Simulation summary

Task: estimate the r²SCAN result for tetragonal Nb2Rh2GaSb (I-42d).
Answer: mean Bader charge (Nb) 1.34 e, mean Bader charge (Rh) -1.32 e, mean Bader charge (Ga) 0.08 e and mean Bader charge (Sb) -0.12 e

Task: estimate the r²SCAN result for SrHfZr2N4 (R3m).
Answer: formation energy -1.77 eV per atom

Q: What does r²SCAN give for Co3Be2Si (P-3m1)?
A: The interband ε2 (3 eV) is 14 and the interband ε2 (5 eV) is 3.4.

Task: estimate the r²SCAN result for orthorhombic Ba4RhGa3 (Pmm2).
Answer: shear modulus 10.1 GPa, Young's modulus 26.7 GPa, Poisson ratio 0.31, density 5.30 g/cm³, hydrostatic bulk modulus 22.0 GPa and universal anisotropy index 2.3

Q: What does r²SCAN+rVV10 give for MnN2Br2 (C2/m)?
A: The nearest neighbours (N–N) is 1.09 Å and the nearest neighbours (Mn–Br) is 2.68 Å.

Task: estimate the r²SCAN result for tetragonal Ir2HfIn (I4/mmm).
Answer: shear modulus 106 GPa, Young's modulus 274 GPa, Poisson ratio 0.29, density 16.7 g/cm³, hydrostatic bulk modulus 220 GPa and universal anisotropy index 0.25

Q: What does r²SCAN+rVV10 give for monoclinic RbMgSbS3 (P2_1/m)?
A: The field gradient Vzz (Rb) is -3.20 ×10²¹ V/m², the field gradient's asymmetry (Rb) is 0.08, the quadrupole coupling size (Rb) is 10.3 MHz, the highest NQR line (Rb) is 5.16 MHz, the field gradient Vzz (Mg) is 0.69 ×10²¹ V/m² and the field gradient's asymmetry (Mg) is 0.76.

Q: What does r²SCAN give for trigonal Y6NiSi2S14 (P3)?
A: The electrons per atom (filled shells, Y 4d) is 1.7, the electrons per atom (filled shells, Ni 3d) is 8.5, the band centre from the valence band top (filled shells, Ni 3d) is -2.18 eV, the electrons per atom (filled shells, Si 3p) is 2.2, the electrons per atom (filled shells, S 3p) is 4.7 and the band centre from the valence band top (filled shells, S 3p) is -2.61 eV.

Task: estimate the r²SCAN+rVV10 result for monoclinic CsRb5Br6 (C2/m).
Answer: bulk over shear modulus 2.17, longitudinal sound speed 2.66 km/s, transverse sound speed 1.42 km/s, mean sound speed 1.59 km/s, Debye temperature 137 K and minimum lattice thermal conductivity 0.26 W/(m K)

Task: estimate the r²SCAN+U+rVV10 shifted to the HSE06 gap result for Fe2IrCl8 (Cm).
Answer: refractive index at long wavelengths 2.11, electronic permittivity 4.43, refractive index at 589 nm 2.33, birefringence at long wavelengths 0.286, birefringence at 589 nm 1.370 and onset of direct absorption at 1 per μm 1.68 eV

Q: What does r²SCAN give for trigonal Mg3Pd2Zn2Ga4 (P-3m1)?
A: The width of hyperbolic range is 0.00 eV and the mean interband ε2 from 800 to 2500 nm is 45.

Task: estimate the r²SCAN shifted to the HSE06 gap result for monoclinic Y2Ag3SbSe6 (C2/m).
Answer: theoretical onset above band gap 0.72 eV, onset of direct absorption at 10 per μm 2.15 eV, direct absorption at 589 nm 6.4 per μm and efficiency of an ideal solar cell 0.5 μm thick by direct absorption 15.3 %

Q: What does r²SCAN+rVV10 give for monoclinic WO(Se2O5)(SeO3) (Cc)?
A: The field gradient Vzz (W) is -15.5 ×10²¹ V/m² and the field gradient's asymmetry (W) is 0.46.

Task: estimate the r²SCAN result for Heusler Ni2TiSn (remark: metallic, and in good metals electrons carry most of the heat).
Answer: bulk over shear modulus 3.74, longitudinal sound speed 5.27 km/s, transverse sound speed 2.34 km/s, mean sound speed 2.64 km/s, Debye temperature 326 K and minimum lattice thermal conductivity 0.96 W/(m K)
Experimentally, it has a Debye temperature of 290 K (Heusler).

Q: What does r²SCAN+rVV10 give for monoclinic Rb2VS3 (C2/m)?
A: The theoretical least direct gap is 0.99 eV.

Q: What does r²SCAN give for La8Rh5Pd (I-4)?
A: The electrons per atom (filled shells, Pd 4d) is 9.2 and the band centre from the Fermi level (filled shells, Pd 4d) is -3.44 eV.